{"compound": "HfO2", "space_group": "Pca21", "system": "(100) surface, 7.8 Å film", "expt.": "HfO2 (phase not stated): electron affinity 2.5 eV", "method": "LDA", "electron affinity [eV]": 3.48}
{"compound": "LiBiCl2Br2", "space_group": "Cmmm", "system": "2D form, 1-layer-thick film", "method": "PBE+D3(BJ)", "electron affinity [eV]": 3.66}